* low-density amorphous InGaZnO₄ (4.75 g/cm³), O atom (bonded to 1 In and 2 Ga; 2.71 Å from the defect) at interstitial H (charge -1; as a hydroxyl; nearest metals Zn at 2.3 Å, Ga at 2.3 Å, In at 2.6 Å, In at 2.8 Å and In at 2.8 Å): r²SCAN (remark: such values missed their lab check; a learned potential made the glass; it may ionize in a larger cell; metals trap two of the electrons, and in HSE06 such forms are almost never as stable as charge +1; includes a lasting rearrangement of the glass) ¹⁷O C_Q 5.43 MHz, EFG asymmetry parameter η 0.48